DFT results

Ba4TeSeI2 [P2/m] by r2SCAN+rVV10 => 1D u$_{rms}$(Ba) at 298 K 0.121 Å, 1D u$_{rms}$(Te) at 298 K 0.116 Å, 1D u$_{rms}$(Se) at 298 K 0.120 Å, 1D u$_{rms}$(I) at 298 K 0.128 Å
monoclinic InGa$_{2}$MoO$_{6}$ [C2/c] by r2SCAN+U => 1D u$_{rms}$(In) at 298 K 0.067 Å, 1D u$_{rms}$(Ga) at 298 K 0.066 Å, 1D u$_{rms}$(Mo) at 298 K 0.059 Å, 1D u$_{rms}$(O) at 298 K 0.078 Å
rhombohedral KLaS$_{2}$ [R$\bar{3}$m] by r2SCAN+rVV10 => 1D u$_{rms}$(K) at 298 K 0.126 Å, 1D u$_{rms}$(La) at 298 K 0.091 Å, 1D u$_{rms}$(S) at 298 K 0.100 Å
orthorhombic LaY$_{3}$V$_{4}$O$_{16}$ [C222] by r2SCAN => 1D u$_{rms}$(La) at 298 K 0.070 Å, 1D u$_{rms}$(Y) at 298 K 0.071 Å, 1D u$_{rms}$(V) at 298 K 0.068 Å, 1D u$_{rms}$(O) at 298 K 0.098 Å
cubic MgInCr$_{4}$Se$_{8}$ [F$\bar{4}$3m] by r2SCAN => 1D u$_{rms}$(Mg) at 298 K 0.105 Å, 1D u$_{rms}$(In) at 298 K 0.099 Å, 1D u$_{rms}$(Cr) at 298 K 0.091 Å, 1D u$_{rms}$(Se) at 298 K 0.095 Å
KIn(CO3)2 [R-3] by r2SCAN => 1D u$_{rms}$(K) at 298 K 0.125 Å, 1D u$_{rms}$(In) at 298 K 0.092 Å, 1D u$_{rms}$(C) at 298 K 0.097 Å, 1D u$_{rms}$(O) at 298 K 0.120 Å
orthorhombic K$_{2}$CdSn [Cmcm] by r2SCAN => 1D u$_{rms}$(K) at 298 K 0.192 Å, 1D u$_{rms}$(Cd) at 298 K 0.168 Å, 1D u$_{rms}$(Sn) at 298 K 0.154 Å
CrNbS5 [P21/m] by r2SCAN+rVV10 => 1D u$_{rms}$(Cr) at 298 K 0.090 Å, 1D u$_{rms}$(Nb) at 298 K 0.074 Å, 1D u$_{rms}$(S) at 298 K 0.089 Å
orthorhombic KSmF$_{4}$ [Pnma] by r2SCAN => 1D u$_{rms}$(K) at 298 K 0.112 Å, 1D u$_{rms}$(Sm) at 298 K 0.073 Å, 1D u$_{rms}$(F) at 298 K 0.100 Å
rhombohedral LaZnAsSe [R$\bar{3}$m] by r2SCAN+rVV10 => 1D u$_{rms}$(La) at 298 K 0.107 Å, 1D u$_{rms}$(Zn) at 298 K 0.113 Å, 1D u$_{rms}$(As) at 298 K 0.094 Å, 1D u$_{rms}$(Se) at 298 K 0.111 Å
monoclinic Ag$_{2}$CuFeO$_{4}$ [P2/m] by r2SCAN+U => 1D u$_{rms}$(Ag) at 298 K 0.092 Å, 1D u$_{rms}$(Cu) at 298 K 0.069 Å, 1D u$_{rms}$(Fe) at 298 K 0.076 Å, 1D u$_{rms}$(O) at 298 K 0.080 Å
orthorhombic Ga$_{2}$GeO$_{5}$ [Cmcm] by r2SCAN => 1D u$_{rms}$(Ga) at 298 K 0.070 Å, 1D u$_{rms}$(Ge) at 298 K 0.060 Å, 1D u$_{rms}$(O) at 298 K 0.085 Å
tetragonal AgIn$_{4}$AlTe$_{8}$ [P$\bar{4}$2m] by r2SCAN+rVV10 => 1D u$_{rms}$(Ag) at 298 K 0.181 Å, 1D u$_{rms}$(In) at 298 K 0.131 Å, 1D u$_{rms}$(Al) at 298 K 0.127 Å, 1D u$_{rms}$(Te) at 298 K 0.130 Å
monoclinic BaUO$_{2}$(PO$_{4}$)F [P2$_{1}$/c] by r2SCAN => 1D u$_{rms}$(Ba) at 298 K 0.117 Å, 1D u$_{rms}$(U) at 298 K 0.078 Å, 1D u$_{rms}$(P) at 298 K 0.084 Å, 1D u$_{rms}$(O) at 298 K 0.119 Å, 1D u$_{rms}$(F) at 298 K 0.114 Å
orthorhombic TbMoB$_{4}$ [Pbam] by r2SCAN => 1D u$_{rms}$(Tb) at 298 K 0.051 Å, 1D u$_{rms}$(Mo) at 298 K 0.043 Å, 1D u$_{rms}$(B) at 298 K 0.060 Å
Ba3Zn3(TeO6)(PO4)2 [P321] by r2SCAN => 1D u$_{rms}$(Ba) at 298 K 0.094 Å, 1D u$_{rms}$(Zn) at 298 K 0.092 Å, 1D u$_{rms}$(P) at 298 K 0.078 Å, 1D u$_{rms}$(Te) at 298 K 0.079 Å, 1D u$_{rms}$(O) at 298 K 0.110 Å